DFT results

According to RPBE, a free-standing 2D crystal of TiSSe has a density of electronic states g(E) within roughly 0.2 eV on either side of the Fermi level of 0.191 states/eV per atom.
At the revPBE level, Cd2SeS in R3m (remark: doubtful: it includes the strain energy of another functional's geometry) shows an energy relative to the P-4m2 ordering of 1.602 meV atom⁻¹.
At the LAK level, Ni3PdGe4 in #6 (+4.5% shear strain between [001] and [010]) shows a density of electronic states g(E) within roughly 0.2 eV on either side of the Fermi level of 0.301 states/eV per atom.
At the PBEsol level, Te in #154 (at 4 GPa) (remark: doubtful) shows an enthalpy relative to the Pm-3m phase of -14.20 meV atom⁻¹.
At the rigid-ion Morse (force field) level, Mg4GeSiO8 in P3m1 (+0.75% biaxial strain in the (10-10) plane) shows a volume per atom of 11.2 Å^3/atom.
According to PBE, wurtzite CdS (-2.4% biaxial strain in the (0001) plane, other dimensions held) has a theoretical Eg^dir of 1.169 eV. In experiments on unstrained CdS (P63mc), the band gap is 2.42 eV (bulk).
At the LAK level, Sc2InAl3Cd3O12 in #8 shows a CBM effective mass of 0.44 m_0.
According to PBEsol, O3-NaScO2 in R-3m (remark: doubtful) has a hole effective mass (harmonic mean over directions) of 0.965 m_0.
According to PBEsol, α-GeTe in R3m (-0.5% biaxial strain in the (11-20) plane) has a strain along the (11-20) plane normal of 0.221 %.
At the PBEsol level, ScZnAlO4 in #160 shows a bulk modulus B of 168 GPa.
According to LDA, ordered W1.5Mo1.5BP in #38 (+1% biaxial strain in the (001) plane) has a volume per atom of 12.5 Å^3/atom.
According to PET-MAD-S 1.6 (machine-learned potential), TaWTe4 in #187 (remark: doubtful: it includes the strain energy of another functional's geometry) has a formation enthalpy of -0.23 eV per atom.
According to SevenNet-l3i5 (machine-learned potential), CrWN2 in #164 (-1% uniaxial strain along [0001]) has a strain energy per atom of 2.648 meV atom⁻¹ and a uniaxial stress (tension positive) of -8.991 GPa.
At the PBE level, PdCoSi2 in #26 shows a D_calc of 6.917 g/cm^3, a mean nearest-neighbour distance of 2.320 Å, a lattice constant a of 3.259 Å, a lattice parameter b of 6.063 Å, a unit-cell parameter c of 5.383 Å and an avg. NN distance at the Co site (10 neighbors) of 2.522 Å.
At the GFN1-xTB (tight binding) level, open-framework Si (Si24) shows a relative energy vs. the I-43m polymorph of 4.42 meV atom⁻¹.
According to rev-vdW-DF2, WMoSeTe3 in P3m1 (+2.4% biaxial strain in the (0001) plane, other dimensions held) (remark: doubtful) has a strain energy per atom of 13.30 meV atom⁻¹.